Simulation summary

compound, symmetry, functional, volume [Å³/atom]
Zr6NiZn5, Immm, r²SCAN, 18
molybdenum chromium carbide MoCr22C6, "Fm-3m, #225", r²SCAN, 11
KHS2O7, P21/c, r²SCAN, 14
PtAgAu2 intermetallic, "P4/mmm, #123", r²SCAN, 17